DFT results

| Formula | Space group | Case | Method | Remark | Result |
|---|---|---|---|---|---|
| TaCoSi | Pnma | Hf_Ta, 1 in 8 | DFT-r2SCAN | - | D(E) averaged from about 0.4 eV below to about 0.4 eV above EF 0.432 states/eV per atom |
| TiNbZnSn | Pmmm | neutral Sn_Zn, 32-atom cell | DFT-PBEsol | - | D(E) averaged from about 0.4 eV below to about 0.4 eV above EF 0.524 states/eV per atom |
| SrCa2Ir | Cmcm | neutral Sr_Ca, 24-atom cell | DFT (LDA) | - | D(E) averaged from about 0.4 eV below to about 0.4 eV above EF 0.505 states/eV per atom |
| Y4Ru3Rh | P4/mmm | neutral V_Ru (site 1 of 3), 32-atom cell | DFT-PBEsol | - | D(E) averaged from about 0.4 eV below to about 0.4 eV above EF 0.727 states/eV per atom |
| MgFe6Ge6 | P6/mmm | neutral V_Ge (site 2 of 3), 39-atom cell | DFT-r2SCAN | - | D(E) averaged from about 0.4 eV below to about 0.4 eV above EF 0.488 states/eV per atom; spin polarization around the Fermi energy -23.91 %; total spin moment per cell 41.05 μ_B; maximum local spin moment 2.599 μ_B |
| Zr2Se | P63/mmc | - | WC | - | D(E) averaged from about 0.4 eV below to about 0.4 eV above EF 0.621 states/eV per atom |
| InB2P2As | P3m1 | - | optB88-vdW | - | D(E) averaged from about 0.4 eV below to about 0.4 eV above EF 0.151 states/eV per atom |
| BaAuO2 | P63/mmc | - | r2SCAN+D3(BJ) | - | D(E) averaged from about 0.4 eV below to about 0.4 eV above EF 1.106 states/eV per atom |
| 6R-TaS2 | R3m | Ti substituting for Ta (site 1 of 2), 1 in 8 | HSE06+D3(BJ) | doubtful: the cells may differ in a second way, such as a distortion that only some of them made, so their differences needn't come from the stated change | D(E) averaged from about 0.4 eV below to about 0.4 eV above EF 0.328 states/eV per atom |
| LiBa5Nb4O15 | R-3m | N_O (site 1 of 3), 1 in 15 | DFT-PBEsol | - | D(E) averaged from about 0.4 eV below to about 0.4 eV above EF 0.000 states/eV per atom |
| Sc10Ge4N3 | I4/mmm | neutral V_N (site 2 of 2), 34-atom cell | DFT-HSE06 | - | D(E) averaged from about 0.4 eV below to about 0.4 eV above EF 0.541 states/eV per atom |
| HfPdCuIn | F-43m | Ni_Pd, 1 in 8 | HISS | - | D(E) averaged from about 0.4 eV below to about 0.4 eV above EF 0.273 states/eV per atom |
| ScNbPd6 | P4/mmm | - | DFT-r2SCAN | - | D(E) averaged from about 0.4 eV below to about 0.4 eV above EF 0.427 states/eV per atom |
| Li3SrNb4O12 | Im-3 | neutral Sr_Li, 40-atom cell | DFT (LDA) | - | D(E) averaged from about 0.4 eV below to about 0.4 eV above EF 0.174 states/eV per atom |
| Ti2Rh | I4/mmm | - | DFT-r2SCAN | - | D(E) averaged from about 0.4 eV below to about 0.4 eV above EF 0.567 states/eV per atom |
| Ag2SnSbTe4 | P2/m | neutral Sn_Sb, 32-atom cell | DFT-r2SCAN | - | D(E) averaged from about 0.4 eV below to about 0.4 eV above EF 0.292 states/eV per atom |
| 2H-TaSe2 | - | Nb_Ta, 1 in 8 | DFT (LDA) | doubtful: the cells may differ in a second way, such as a distortion that only some of them made, so their differences needn't come from the stated change | D(E) averaged from about 0.4 eV below to about 0.4 eV above EF 0.645 states/eV per atom |
| TaNi4Cu | F-43m | - | rev-vdW-DF2 | - | D(E) averaged from about 0.4 eV below to about 0.4 eV above EF 0.699 states/eV per atom |
| As8Se3 | R-3m | Br_Se (6-fold site), 1 in 12 | r2SCAN+D3(BJ) | doubtful: this method may have relaxed the cell to another structure than the given one | D(E) averaged from about 0.4 eV below to about 0.4 eV above EF 0.129 states/eV per atom |
| Mn3Si | Fm-3m | Sb_Mn (next to 8 Mn), 1 in 24 | DFT-PBEsol | doubtful | D(E) averaged from about 0.4 eV below to about 0.4 eV above EF 0.981 states/eV per atom; spin polarization around the Fermi energy 61.36 %; total spin moment per cell 6.758 μ_B; maximum local spin moment 2.311 μ_B |
| VMnAl2 | P4/mmm | Ni substituting for Mn, 1 in 8 | DFT-PBEsol | - | D(E) averaged from about 0.4 eV below to about 0.4 eV above EF 0.710 states/eV per atom; spin polarization around the Fermi energy -8.69 %; total spin moment per cell 15.66 μ_B; maximum local spin moment 2.371 μ_B |
| Au5AgGa2 | I4/mcm | neutral V_Ga, 32-atom cell | r2SCAN+SOC | - | D(E) averaged from about 0.4 eV below to about 0.4 eV above EF 0.259 states/eV per atom |
| Mn3Ru3ZnP4 | P-6m2 | Se_P (9-fold site), 1 in 12 | r2SCAN+rVV10 | - | D(E) averaged from about 0.4 eV below to about 0.4 eV above EF 0.454 states/eV per atom; spin polarization around the Fermi energy -14.21 %; total spin moment per cell 26.57 μ_B; maximum local spin moment 3.151 μ_B |
| Y4BiTe3 | Cmmm | neutral Te_Bi, 32-atom cell | DFT-HSE06 | - | D(E) averaged from about 0.4 eV below to about 0.4 eV above EF 0.466 states/eV per atom |
| BaAlGe | P63/mmc | - | HSE03 | - | D(E) averaged from about 0.4 eV below to about 0.4 eV above EF 0.438 states/eV per atom |
| C40 TaSi2 | P6422 | Li substituting for Si, 5.56% Li | MGGAC | - | D(E) averaged from about 0.4 eV below to about 0.4 eV above EF 0.255 states/eV per atom |
| fluorite-type PtAl2 | Fm-3m | V substituting for Pt, 1 in 8 | DFT-PBEsol | - | D(E) averaged from about 0.4 eV below to about 0.4 eV above EF 0.505 states/eV per atom; spin polarization around the Fermi energy -3.33 %; total spin moment per cell 1.31 μ_B; maximum local spin moment 0.953 μ_B |
| CaMg14Zr | P-6m2 | neutral Zr_Mg (next to 10 Mg and 2 Zr), 32-atom cell | DFT-HSE06 | - | D(E) averaged from about 0.4 eV below to about 0.4 eV above EF 0.500 states/eV per atom |
| Co2VSi2 | I4/mmm | - | HISS | doubtful: the cells may be in different spin or electronic states, so their differences needn't come from the stated change | D(E) averaged from about 0.4 eV below to about 0.4 eV above EF 0.297 states/eV per atom |
| Fe6GaAl | P4/mmm | - | r2SCAN-L | - | D(E) averaged from about 0.4 eV below to about 0.4 eV above EF 0.523 states/eV per atom; spin polarization around the Fermi energy -41.98 %; maximum local spin moment 2.432 μ_B |
| Cr8N | P42/mnm | - | OFR2 | - | D(E) averaged from about 0.4 eV below to about 0.4 eV above EF 0.952 states/eV per atom |
| Sr3PtPd8 | C2/m | Cd_Pd (7-fold site), 1 in 24 | r2SCAN+SOC | - | D(E) averaged from about 0.4 eV below to about 0.4 eV above EF 0.571 states/eV per atom |